First-principles data

r2SCAN, of the electrons alone, at long wavelengths gives Pb3(CO3)2F2 (C2) a refractive index n of 1.986 and an optical anisotropy Δn of 0.223.

r2SCAN predicts that hexagonal Be2C2Cr (P63/mmc) has a density of 4.23 g/cm^3, a cohesion energy of 5.32 eV per atom and an electronic DOS g(E_F) of 0.18 per eV per atom.

PBE gives tetragonal F5H4Na (I41/a) a density of 1.80 g/cm^3, an E_hull (compound itself excluded from the hull) of -14 meV/atom and a cohesion energy of 3.47 eV per atom.

PBE gives rhombohedral B3O6Tm (R3) a bulk elastic modulus of 163 GPa.

r2SCAN+U gives monoclinic Br4MnV (P21/c) an enthalpy of formation of -1.18 eV per atom.

r2SCAN gives cubic C2GdLaRu6 (Fm-3m) a mean atomic volume of 14.6 Å³/atom.

r2SCAN gives cubic NdOs4Sb12 (Im-3) a shear modulus G of 60 GPa and a modulus of elasticity in tension of 151 GPa.

r2SCAN gives triclinic BC3N3Sr2 (P-1) a mean atomic volume of 15.3 Å³/atom.

r2SCAN+U gives Sr2FeO2(BO3) (P-421m) a mean atomic volume of 12.6 Å³/atom.

r2SCAN predicts that monoclinic Nb2O12Pu3U2 (C2/m) has an enthalpy of formation of -3.30 eV per atom.

r2SCAN predicts that orthorhombic BO2SeY (Cmc21) has a mean atomic volume of 19.4 Å³/atom.

DD-r2SCANH with spin-orbit coupling predicts that hexagonal LiSbSr (P63/mmc) has a computed VBM–CBM gap of 1.51 eV.

PBE predicts that TiMoN2 (R-3m) has a net spin moment of 0.00 μB/atom.

r2SCAN predicts that orthorhombic KLi2O4Ta (Ama2) has an enthalpy of formation of -2.60 eV per atom.

a learned potential, which relaxed it where DFT didn't gives orthorhombic Ag2Ca6Pt (Immm) a MLIP-optimized volume of 29.57 Å³/atom, a ΔE_f (MLIP-only relaxation) of -0.317 eV per atom and an energy above the hull after geometry optimization with a machine-learning force field alone of 46 meV/atom.

r2SCAN+rVV10 gives monoclinic CClLaN2 (P21/m) a shear modulus G of 41 GPa and a modulus of elasticity in tension of 106 GPa.

HSE06+D3 gives monoclinic BrClPt (Cm) a net spin moment of 0.00 μB/atom.

r2SCAN gives orthorhombic BSi3V3Zr2 (Cmcm) a mean atomic volume of 14.1 Å³/atom.

a fit to the RPA's screening (on r2SCAN's bands) predicts that Li2ZnGeS4 (I-4) has a screening wave vector of 1.22 Å⁻¹.

HSE06 gives cubic AgBr6Cs2Sb a computed minimum direct band gap of 2.66 eV.

r2SCAN gives Lu2Co5B4 (Fmmm) (remark: the magnetic order is undecided) a largest local moment of 0.22 μ_B, a magnetisation μ_0M of 0.02 T, a modulus of the electron spin polarization P(E_F) of 26 % and a FM stabilisation energy against the most favourable competing order of 1 meV per magnetic atom.

HSE06 predicts that MgZnS2 (I-42d) has a computed minimum direct band gap of 3.94 eV.

r2SCAN gives LaFe2Si2 (I4/mmm) a density of 5.94 g/cm^3, an E_hull (compound itself excluded from the hull) of 26 meV/atom, a cohesion energy of 5.00 eV per atom and an electronic DOS g(E_F) of 0.53 per eV per atom.

HSE06 gives orthorhombic LaNO2Ti (Ima2) a computed VBM–CBM gap of 2.26 eV.